DFT results

## GeS₂SiZr₂ (P4̄m2)
GGA-PBEsol results
unit-cell parameter a: 3.562 Å
unit-cell parameter c: 7.996 Å
density ρ: 5.685 g/cc
average nearest-neighbor distance: 2.612 Å
average distance from Zr to its 9 nearest neighbors: 2.743 Å

## Ge₂PtTi (Pmn2₁)
PET-OMAD-S (machine-learned potential) results
cell volume per atom: 16.2 Å^3/atom

## Mg₆SSe₅ (Cm)
DFT-LDA results
electron effective mass m*: 0.19 m_0

## SnPbSi2Ge4 (P3m1), 2 + 2 superlattice
GGA-PBEsol results
cell volume per atom: 25.5 Å^3/atom

## FeMnNiPt (R3m)
DFT-LDA results
remark: not the ground state; doubtful: the average over energy may be far from the value at the Fermi level itself, and can even change the other way
DOS within ~0.4 eV of E_F: 1.650 states/eV per atom

## GeSi₂ (I4₁/amd)
PET-OMat-S (machine-learned potential) results
formation energy per atom: 0.02 eV per atom

## GeSeSnTe (Cm), 2/2 superlattice
DFT-LDA results
formation energy per atom: -0.28 eV per atom

## CoMn₂Rh (Fm3̄m)
rSCAN results
net magnetization: 2.09 Bohr magnetons per atom

## TaW₂ (Fmmm)
vdW-DF-C09 results
formation energy per atom: -0.08 eV per atom

## YNiIr (Pma2), 2 + 2 superlattice
GGA-PBEsol results
formation energy per atom: -0.65 eV per atom

## chromium nitride (P6₃/mmc)
vdW-DF results
DOS within ~0.4 eV of E_F: 0.598 states/eV per atom

## Cr₂N₆NbTi₂V (P3̄m1), 2/2 superlattice
GGA-PBEsol results
density ρ: 6.485 g/cc
average nearest-neighbor distance: 2.068 Å
unit-cell parameter a: 2.972 Å
unit-cell parameter c: 28.63 Å
average distance from Nb to its 6 nearest neighbors: 2.173 Å
average distance from V to its 6 nearest neighbors: 2.071 Å

## CrPCl, sheet
vdW-DF-C09 results
remark: doubtful
CBM depth below vacuum: 5.63 eV

## GeNi₄Si₃ (Pm)
SevenNet-l3i5 (machine-learned potential) results
bulk modulus: 173 GPa

## In2S3, sheet, two layers, turned 180°, S over S
r2SCAN+D3(BJ) results
CBM depth below vacuum: 5.91 eV

## BaAl2Ga2 (Cmm2), 2 + 2 superlattice
PET-OMAD-S (machine-learned potential) results
bulk modulus: 50 GPa

## SrLaGe4 (P6/mmm), 2 + 2 superlattice
GGA-PBE results
remark: doubtful: it includes the strain energy of another functional's geometry
formation energy per atom: -0.53 eV per atom

## gallium telluride, ultrathin sheet, 2L, θ = 180°, Te atop Ga
PET-OMat-S+D3(BJ) (machine-learned potential) results
adhesion energy between the two layers: 0.291 J/m2

## Ga2TeSe, sheet, two layers, parallel, Te over Ga
r2SCAN+D3(BJ) results
adhesion energy between the two layers: 0.247 J/m2

## F₂NbS (P4/mmm)
GGA-PBEsol results
remark: doubtful
DOS within ~0.4 eV of E_F: 0.468 states/eV per atom

## Co4AgAuZn2 (P2/m), 1 + 1 superlattice
DFT-LDA results
average distance from Au to its 12 nearest neighbors: 2.615 Å
average distance from Ag to its 12 nearest neighbors: 2.613 Å

## Ge₃SnTe₄ (Cm)
GGA-PBEsol results
average distance from Te to its 6 nearest neighbors: 3.022 Å

## AgCuGa₂O₄ (P3m1), 2/2 superlattice
GGA-PBE results
remark: doubtful: it includes the strain energy of another functional's geometry
formation energy per atom: -0.91 eV per atom

## Cu₃SeTe (P4mm), 1/1 superlattice
PBEsol+SOC results
DOS within ~0.4 eV of E_F: 0.385 states/eV per atom